Computed values

crystal; space group; case; method; remark; result
HfF4(100); -; ligand transfer F* + Al(CH3)3 → CH3* + AlF(CH3)2, which hands CH3 to a top Hf atom (originally bonded to 6 F), 1.52 nm² cell; r2SCAN+rVV10; not checked against measurements; "adsorption energy of the unreacted molecule (negative = exothermic) -1.51 eV; net reaction energy including product desorption, relative to the separated reactants 0.18 eV; ΔE from separated reactants to adsorbed products, prior to desorption -1.78 eV; desorption energy (E_des) of the gas-phase product 1.96 eV"
clean m-HfO₂(1̄11); -; one impact of a neutral 50 eV Ar atom, incident along the normal, aimed at a point 0.1 Å from the highest Hf atom, on a line that passes 1.69 Å from O at the top and 0.10 Å from Hf 0.9 Å below the top, slab at 0 K, depths below the host's highest atom, negative above it; r2SCAN molecular dynamics; "the pseudopotentials make the closest collision's repulsion too high; one trajectory, not a mean"; "change in potential energy ΔU at t = 0.8 fs -0.02 eV; change in potential energy ΔU at t = 5 fs -0.03 eV; change in potential energy ΔU at t = 9.2 fs 0.06 eV; change in potential energy ΔU at t = 13.4 fs 0.98 eV; change in potential energy ΔU at t = 17.7 fs 8.55 eV; change in potential energy ΔU at t = 22.8 fs 41.36 eV"
elementary step CC(O)O* + * → CO₂* + C* on Mo(321); -; -; rev-vdW-DF2; not checked against measurements; reaction energy for separately adsorbed reactants and products 0.05 eV
zinc-blende GaAs; F-43m; vacancy of Ga, net spin 3 μB at charge 0 and 2 μB at charge -1; DD-r2SCAN; "the spin is unsure; the carrier changes its orbital on the way; from an extrapolated curve; such barriers missed their lab check, and real ones can be far lower"; "height of the crossing point above the initial-state minimum in the configuration coordinate diagram, electron capture at q = 0 0.55 eV; classical barrier to hole trapping by the defect in charge state -1, from configuration-coordinate curves 0.01 eV"
AlCl3 adsorbed on a free monolayer of MoS2; -; coverage 0.72 per nm², intact; r2SCAN+rVV10; "not checked against measurements; counts from the monomer, though the vapour can be largely dimers"; adsorption energy, defined as E(adsorbate/surface) − E(surface) − E(free adsorbate) -0.75 eV
unpassivated, adsorbate-free Ge(001) surface, 2×1; -; reaction Sn (adatom) + Ge (top layer) → Sn (top layer) + Ge (adatom) (incorporation of an adatom), lateral cell area of 2.56 nm²; r2SCAN+rVV10; not checked against measurements; E_incorp (negative if energetically favourable) 0.12 eV
gaseous CaH2⁺; -; doublet, rearranged, cation of: calcium dihydride; ωB97X-D3(BJ); -; "distance between the closest pair of calcium and hydrogen atoms 2.829 Å; θ(H–Ca–H) 15 °"
diamond cubic elemental silicon; #227; defect pair of substitutional B and Ni in an interstitial position, total magnetic moment 1 μB for q = 0 and 0 μB for q = -1; DFT (r2SCAN); this method missed its lab check; "transition level ε(0/1-) measured from the VBM 0.18 eV; transition level ε(0/1-) measured down from the CBM 0.59 eV"
RuF₅* + SiH₃* → RuF₄* + SiH₃F* on Ru/Si-terminated RuSi(110) (CsCl-type); -; -; rev-vdW-DF2; "the saddle has no imaginary mode on a rigid slab; further bonds break past the saddle"; "Ru-F bond length in the transition state (breaking bond) 1.98 Å; dTS(F-Si), forming bond 2.82 Å; Bader charge on the adsorbate in the transition state (net) -1.72 e; change in forward activation energy on including zero-point energy 0.02 eV"
HCOOH* → COOH* + H* on Rh(111) already carrying 3.0 × 10¹⁴ CH₂CHCH₂/cm²; -; lateral cell area: 1.01 nm²; rev-vdW-DF2; not checked against measurements; reaction energy for separately adsorbed reactants and products -0.79 eV
amorphous indium gallium zinc oxide with an atomic ratio of In:Ga:Zn = 2:1:1; -; O atom (bonded to 2 In and 1 Ga at 1.83 to 2.21 Å), quenched, defect-free, sample ID 5; DFT (r2SCAN); "such values missed their lab check; a learned potential made the glass"; "¹⁷O NMR quadrupolar coupling parameter C_Q 5.10 MHz; quadrupole asymmetry parameter η 0.47"
aqueous cleavage of the Si-H bond of Si(OSiH3)(SiH3)2-H (a cluster model of silicon's native oxide) by F⁻; -; associative pathway, 3 additional explicit waters, etchant concentration 1 mol/L; B3LYP-D4/C-PCM; this method missed its lab check; free energy rise between the two structures that determine the ωB97M-V barrier (25 °C) 103.7 kJ/mol
Ta(NH₂)(HI)I₃/ε-TaN(101̄1) (N-terminated surface); -; -; optB88-vdW//rev-vdW-DF2; "the same calculation in rev-vdW-DF2 missed its lab check; some starts fell apart, so it may be short-lived"; formation energy w.r.t. Ta(s) + HI(g) + NH₃(g) + H₂(g) -7.86 eV
enargite-type Cu₃S₄Sb; -; structure relaxed with r2SCAN, axes chosen so that a > b > c; PBEsol + Boltzmann transport with a constant mean free path; "the same calculation in r2SCAN missed its lab check; its Fermi surface is small, so slight doping could change this greatly; it has a gap, or nearly one, in some functional, so may be no metal"; "Hall carrier density at 295 K from the absolute value of the average Hall coefficient 0.166 ×10²² cm⁻³; Hall-effect mobility at 295 K per nm of carrier mean free path 1.53 cm² V⁻¹ s⁻¹"
amorphous InGaZnO₄ (a-InGaZnO₄); -; "In atom (bonded to 5 O; 3.59 Å from the defect) at interstitial H (charge -1; as H on metal; nearest metals Zn at 1.7 Å, In at 1.9 Å, Zn at 2.6 Å, Zn at 3.4 Å and Ga at 3.4 Å)"; DFT (r2SCAN); "not checked against measurements; a learned potential made the glass; usually not the lowest form at this charge; without the cell's charged background, about 0.2 eV higher per unit of positive charge; with the core hole its sign may differ"; "initial-state ΔBE(In 1s) vs. the In mean in the defect-free film -0.09 eV; initial-state In 1s core-level shift (CLS) from the same atom's binding energy in the pristine structure -0.01 eV"
α-quartz silicon(IV) oxide; #154; Fe-for-Si substitution, charge -1, spin 5/2, about C2 symmetry, nucleus: Si with 4 O at 1.58 to 1.63 Å, 3.14 Å from the atom with the most spin, mean of 2 alike; DD-PBE0 on HSE06 geometries; -; Voronoi spin population of the atom 0.011 electrons
gaseous AsH(tBu); -; name: (tert-butyl)hydridoarsenic; ωB97X-D3(BJ); -; "centre-to-ligand As–H distance 1.527 Å; centre-to-ligand As–C distance 1.983 Å; angle C-As-H 94 °"
pristine W(110); -; "reaction [C5H7O2]* + Mo(PhEt)2 → [C5H7O2]Mo(PhEt)* + PhEt (Mo(PhEt)2 = bis(ethylbenzene)molybdenum) at a full inhibitor layer of acetylacetone (enol) (bound by Hacac → C5H7O2* + ½ H2; 2.7 per nm²), slab cell with a surface area of 1.48 nm²"; rev-vdW-DF2//r2SCAN+rVV10; "not checked against measurements; from a constrained structure, not a true saddle; the constraint may raise the top"; "saddle-point energy relative to the isolated reactants 3.04 eV; ETS − EIS, with the adsorbed state as initial state (IS) 3.69 eV"
cristobalite-like germanium(IV) selenide; #122; P-for-Ge substitution; r2SCAN+rVV10; -; "Bader charge on P for defect charge state q = +1 0.51 e; Bader charge on P for defect charge state q = -1 0.41 e"
reaction 15 Ni2Si(s) + Ni(iPr-amd)2(g) → Ni31Si12(s) + Si3N4(s) + 15/2 C(s) + 17/2 CH4(g); -; iPr-amd: N,N'-diisopropylacetamidinate; rev-vdW-DF2; this method missed its lab check, putting depositions too far uphill; "reaction energy from total electronic energies -9.05 eV; Gibbs free energy change at 200 °C for gaseous reactants and products each at 1 bar -14.15 eV; Gibbs free energy change at 300 °C for gaseous reactants and products each at 1 bar -15.05 eV; Gibbs free energy change at 400 °C for gaseous reactants and products each at 1 bar -15.93 eV"
reactant complex of the gas-phase protolysis MoOCl4 + (CH3)2NNH2 → MoO(CH3N(CH3)NH)Cl3 + HCl; -; in the singlet electronic state; ωB97X-D3(BJ); -; "molar entropy at 298 K and 1 bar referenced to the isolated reactants -189.2 J/(mol K); Hirshfeld fragment charge (first reactant) -0.56 e"
FePTa; #62; r²SCAN geometry, b < a < c setting; r2SCAN with spin–orbit coupling; -; ballistic conductance per unit area across the (111) plane 0.199 ×10¹⁵ S/m²
F⁻ formation from gaseous SiHFI by electron-induced ion-pair dissociation, leaving SiHI⁺; -; -; ωB97M-V//ωB97X-D3(BJ); not checked against measurements; thermochemical onset at 0 K 10.39 eV
polar orthorhombic (Pca21) Hf0.5Zr0.5O2; -; (001) film at +2% biaxial strain, one quasi-random Hf16Zr16O64 cell, uniform polarization reversal with oxygen crossing the cation planes, through Pbcm; r2SCAN+rVV10; not checked against measurements; "ferroelectric switching energy barrier 153.2 meV per formula unit; Ps = ΔP/2 along the c axis 70.4 μC/cm²"